First-principles data

Stillinger-Weber (force field) run on Hg2Zn2S3Te [R3m, rhombohedral], ε_biax = +1% in the (11-20) plane finished: volume = 24 Å³ per atom